Task: estimate the r²SCAN+U result for Yb2ZrS4 (space group I4/mmm).
Answer: energy of the trivalent state above the divalent one 0.45 eV per ion and shrinkage in volume from the divalent to the trivalent state 8.7 %